{"formula": "(0001)-oriented wurtzite AlN between shorted (111)-oriented platinum electrodes", "case": "8 cation planes thick, fcc Pt strained to fit the film, single domain, with 1/3 O added for each outermost cation at its top interface, polarized toward the top interface, at the interface that the polarization points toward", "xc": "r²SCAN+rVV10", "remark": "not checked against measurements; an electrode reconstructed; an interface reacted", "max. height of film O above the film's terminating cation layer [Å]": -0.82}